Computed values

## short-circuited Ru(0001)/ZrO2(111)/Ru(0001) capacitor with a polar Pca2_1 film, 6 cation planes thick, hcp Ru strained to fit the film, abrupt single-domain model, polarization counted from cubic fluorite, with 1/2 F added for each outermost cation at its top interface, polarized toward the top interface
TASK on r²SCAN+rVV10 geometries results
remark: not checked against measurements; rough, as the potential in the film isn't linear; the film became distorted at an interface
change in the top electron barrier on going from the stoichiometric to the off-stoichiometric interface: 0.12 eV

## short-circuited W(110)/Hf0.5Zr0.5O2(001)/W(110) capacitor with a polar Pca2_1 film, 8 cation planes thick, ordered alloy, bcc W strained to fit the film, abrupt single-domain model, polarization counted from cubic fluorite, with Zr in place of all the outermost cations at its top interface, polarized toward the top interface
r²SCAN+rVV10 results
remark: not checked against measurements
change in the top electron barrier on going from the stoichiometric to the off-stoichiometric interface: 0.07 eV

## MFM capacitor at V = 0 (film: Pca21 ZrO2 (001), both electrodes: TiN (111) with Ti termination), 8 cation planes thick, rock-salt TiN strained to fit the film, abrupt single-domain model, polarization counted from cubic fluorite, with 1/2 N added for each outermost cation at its top interface, polarized toward the top interface
PBEsol on r²SCAN+rVV10 geometries results
remark: not checked against measurements; a band edge is near the Fermi level in r2SCAN+rVV10, so carriers may spill into the film in the reference capacitor; electrons in the film probably pin an interface's barrier in the reference capacitor
change in the top electron barrier on going from the stoichiometric to the off-stoichiometric interface: 0.16 eV

## a shorted capacitor of polar (Pca21) Hf0.5Zr0.5O2 (111) between Rh(111) electrodes, 6 cation planes thick, ordered alloy, fcc Rh strained to fit the film, abrupt single-domain model, polarization counted from cubic fluorite, with 1 O removed for each outermost cation at its top interface, polarized away from the top interface
PBEsol on r²SCAN+rVV10 geometries results
remark: not checked against measurements
change in the top electron barrier on going from the stoichiometric to the off-stoichiometric interface: -0.37 eV